* ZnAl6SiN8 (space group Pm): WC V/N 10.5 A^3/atom
* NiAgCu2In2 (space group P-6m2), P = 1.5 GPa: rVV10 electronic DOS in a window of about ±0.2 eV centered on the Fermi energy 0.321 states/eV per atom
* LiPd2Cu (space group Fm-3m): DFT (PBE) (remark: doubtful: differences from other cells or methods may come from unequal k-meshes, smearings or other settings) lowest zone-center optical phonon frequency (negative if imaginary) 138.2 cm⁻¹
* Co3NiSi8 (space group C2/m), (001) plane strained biaxially by -1%: SevenNet-0 (machine-learned potential) E_strained − E_unstrained 0.538 meV per atom, mean in-plane stress σ∥ (positive = tensile) -0.663 GPa